Calculated properties

a photodiode's simulation (drift-diffusion, with HSE06's gap and AMSET on r²SCAN's bands) run on Cd4BeTe5 (I-4, #82), wavelength: 450, thickness: 1000, diameter: 30, bias: 2, gap: HSE06, bands: semilocal finished: photodiode 3 dB bandwidth = 27.08 GHz, QE (λ = 450 nm) = 100 %, bandwidth-efficiency product = 27.08 GHz, saturation photocurrent per unit area = 2412.9 A/cm²